compound; symmetry; method; V/N [Å³ per atom]
LiPt4Ni2Pd2; #44; PBEsol; 14
PbMg7S6Se2; #156; PBEsol; 25